Calculated properties

Calculations on cubic K2GdIrO6 [Fm-3m] with r2SCAN yield a K 3p electron count per atom (filled states) of 6.0, a band center ε_3p − E_F of occupied K states of -12.19 eV, a Gd 5d electron count per atom (filled states) of 1.3, a band center ε_5d − E_F of occupied Gd states of -3.07 eV, a Gd 4f electron count per atom (filled states) of 7.1 and a band center ε_4f − E_F of occupied Gd states of -2.77 eV.
Calculations on tetragonal MnAu6In [P4/mmm] with r2SCAN yield a Mn 3d electron count per atom (filled states) of 5.4, a band center ε_3d − E_F of occupied Mn states of -3.78 eV, an Au 5d electron count per atom (filled states) of 9.7, a band center ε_5d − E_F of occupied Au states of -4.75 eV, an In 5s electron count per atom (filled states) of 1.4 and a band center ε_5s − E_F of occupied In states of -6.17 eV.
With r2SCAN+U, we obtain for monoclinic CaLaFeMoO6 [Pc] a La 5d electron count per atom (filled states) of 1.2, a centroid of the occupied La 5d PDOS (E_VBM = 0) of -4.34 eV, a La 4f electron count per atom (filled states) of 0.2, a centroid of the occupied La 4f PDOS (E_VBM = 0) of -3.29 eV, a Fe 3d electron count per atom (filled states) of 5.7 and a centroid of the occupied Fe 3d PDOS (E_VBM = 0) of -6.67 eV.
Calculations on triclinic C24H36F3NO2 [P1] with r2SCAN+rVV10 yield a N 2p electron count per atom (filled states) of 3.5, a centroid of the occupied N 2p PDOS (E_VBM = 0) of -3.65 eV, a F 2p electron count per atom (filled states) of 5.1 and a centroid of the occupied F 2p PDOS (E_VBM = 0) of -6.49 eV.
Calculations on TiAgAu [P4/nmm] with r2SCAN yield a Ti 3d electron count per atom (filled states) of 2.9, a band center ε_3d − E_F of occupied Ti states of -1.68 eV, an Ag 4d electron count per atom (filled states) of 9.9, a band center ε_4d − E_F of occupied Ag states of -4.83 eV, an Au 5d electron count per atom (filled states) of 9.6 and a band center ε_5d − E_F of occupied Au states of -5.24 eV.
Calculations on hexagonal LaAl3Si2 [P6/mmm] with r2SCAN yield a Si 3p electron count per atom (filled states) of 2.9 and a band center ε_3p − E_F of occupied Si states of -3.73 eV.
With r2SCAN, we obtain for Sc2CoSn2 [C2/m] a Sc 3d electron count per atom (filled states) of 1.9, a band center ε_3d − E_F of occupied Sc states of -1.75 eV, a Co 3d electron count per atom (filled states) of 8.0, a band center ε_3d − E_F of occupied Co states of -1.66 eV, a Sn 5s electron count per atom (filled states) of 1.4 and a band center ε_5s − E_F of occupied Sn states of -7.90 eV.
With r2SCAN+rVV10, we obtain for GdO(IO3) [Pca21] a Gd 5d electron count per atom (filled states) of 1.2, a centroid of the occupied Gd 5d PDOS (E_VBM = 0) of -2.30 eV, a Gd 4f electron count per atom (filled states) of 7.1, a centroid of the occupied Gd 4f PDOS (E_VBM = 0) of -2.08 eV, an I 5p electron count per atom (filled states) of 2.2 and a centroid of the occupied I 5p PDOS (E_VBM = 0) of -5.75 eV.
Calculations on monoclinic AgH2F3 [C2/c] with r2SCAN yield an Ag 4d electron count per atom (filled states) of 10, a centroid of the occupied Ag 4d PDOS (E_VBM = 0) of -0.53 eV, a H 1s electron count per atom (filled states) of 0.3, a centroid of the occupied H 1s PDOS (E_VBM = 0) of -7.46 eV, a F 2p electron count per atom (filled states) of 5.6 and a centroid of the occupied F 2p PDOS (E_VBM = 0) of -4.06 eV.
Calculations on TbPdZn [P-62m] with r2SCAN yield a Tb 5d electron count per atom (filled states) of 2.3, a band center ε_5d − E_F of occupied Tb states of -2.41 eV, a Pd 4d electron count per atom (filled states) of 9.4, a band center ε_4d − E_F of occupied Pd states of -3.57 eV, a Zn 3d electron count per atom (filled states) of 10 and a band center ε_3d − E_F of occupied Zn states of -7.29 eV.
Calculations on hexagonal Hf2Mn3Ge [P63/mmc] with r2SCAN yield a Ge 4p electron count per atom (filled states) of 3.4 and a band center ε_4p − E_F of occupied Ge states of -3.66 eV.
Calculations on monoclinic Ac2ScMoO6 [P21/c] with r2SCAN+U yield a Sc 3d electron count per atom (filled states) of 1.2, a centroid of the occupied Sc 3d PDOS (E_VBM = 0) of -4.00 eV, an Ac 6d electron count per atom (filled states) of 1.1, a centroid of the occupied Ac 6d PDOS (E_VBM = 0) of -3.95 eV, an Ac 5f electron count per atom (filled states) of 0.4 and a centroid of the occupied Ac 5f PDOS (E_VBM = 0) of -3.41 eV.
With r2SCAN, we obtain for BaTeF6 [Fdd2] a Ba 5p electron count per atom (filled states) of 6.0, a centroid of the occupied Ba 5p PDOS (E_VBM = 0) of -8.82 eV, a Te 5s electron count per atom (filled states) of 1.6, a centroid of the occupied Te 5s PDOS (E_VBM = 0) of -7.38 eV, a Te 5p electron count per atom (filled states) of 1.5 and a centroid of the occupied Te 5p PDOS (E_VBM = 0) of -4.47 eV.
Calculations on Nb2Pd6Pt [C2/m] with r2SCAN yield a Nb 4d electron count per atom (filled states) of 4.0, a band center ε_4d − E_F of occupied Nb states of -3.15 eV, a Pd 4d electron count per atom (filled states) of 9.2, a band center ε_4d − E_F of occupied Pd states of -3.27 eV, a Pt 5d electron count per atom (filled states) of 8.9 and a band center ε_5d − E_F of occupied Pt states of -3.98 eV.
With r2SCAN, we obtain for trigonal BaCa2O3 [P-3m1] a Ba 5p electron count per atom (filled states) of 5.9, a centroid of the occupied Ba 5p PDOS (E_VBM = 0) of -10.88 eV, an O 2p electron count per atom (filled states) of 5.4 and a centroid of the occupied O 2p PDOS (E_VBM = 0) of -0.93 eV.
With r2SCAN+U, we obtain for rhombohedral Na2GaPuBr6 [R3] a Br 4p electron count per atom (filled states) of 5.4 and a centroid of the occupied Br 4p PDOS (E_VBM = 0) of -2.16 eV.
Calculations on orthorhombic TiTa2V2B6 [Cmmm] with r2SCAN yield a B 2p electron count per atom (filled states) of 2.6 and a band center ε_2p − E_F of occupied B states of -4.88 eV.
Calculations on orthorhombic CsYZnSe3 [Cmcm] with r2SCAN+rVV10 yield a Cs 5p electron count per atom (filled states) of 6.0, a centroid of the occupied Cs 5p PDOS (E_VBM = 0) of -7.91 eV, an Y 4d electron count per atom (filled states) of 1.8, a Zn 3d electron count per atom (filled states) of 10, a centroid of the occupied Zn 3d PDOS (E_VBM = 0) of -6.39 eV and a Se 4p electron count per atom (filled states) of 5.0.
With r2SCAN, we obtain for Ni8Ge2B3 [Pmmn] a B 2p electron count per atom (filled states) of 2.8 and a band center ε_2p − E_F of occupied B states of -5.49 eV.
Calculations on CoF2 [Pa-3] with r2SCAN+U yield a Co 3d electron count per atom (filled states) of 7.1, a centroid of the occupied Co 3d PDOS (E_VBM = 0) of -2.12 eV, a F 2p electron count per atom (filled states) of 5.7 and a centroid of the occupied F 2p PDOS (E_VBM = 0) of -3.98 eV.
Calculations on trigonal La2Pd9Sn4 [P-3m1] with r2SCAN yield a Sn 5s electron count per atom (filled states) of 1.4, a band center ε_5s − E_F of occupied Sn states of -7.96 eV, a Sn 5p electron count per atom (filled states) of 2.7 and a band center ε_5p − E_F of occupied Sn states of -3.32 eV.
With r2SCAN+U, we obtain for monoclinic SrBiCoRuO6 [Pc] a Bi 6s electron count per atom (filled states) of 1.8, a centroid of the occupied Bi 6s PDOS (E_VBM = 0) of -8.75 eV, a Bi 6p electron count per atom (filled states) of 1.3, a centroid of the occupied Bi 6p PDOS (E_VBM = 0) of -4.09 eV, a Co 3d electron count per atom (filled states) of 7.1 and a centroid of the occupied Co 3d PDOS (E_VBM = 0) of -3.04 eV.
With r2SCAN, we obtain for orthorhombic SrPt2Ga4 [Pnma] a Pt 5d electron count per atom (filled states) of 9.0, a band center ε_5d − E_F of occupied Pt states of -3.63 eV, a Ga 4s electron count per atom (filled states) of 1.2, a band center ε_4s − E_F of occupied Ga states of -6.34 eV, a Ga 4p electron count per atom (filled states) of 2.1 and a band center ε_4p − E_F of occupied Ga states of -3.37 eV.
With r2SCAN, we obtain for Ti2WMoC3 [Cm] a Ti 3d electron count per atom (filled states) of 2.8, a band center ε_3d − E_F of occupied Ti states of -3.28 eV, a W 5d electron count per atom (filled states) of 4.8, a band center ε_5d − E_F of occupied W states of -3.72 eV, a Mo 4d electron count per atom (filled states) of 5.1 and a band center ε_4d − E_F of occupied Mo states of -3.45 eV.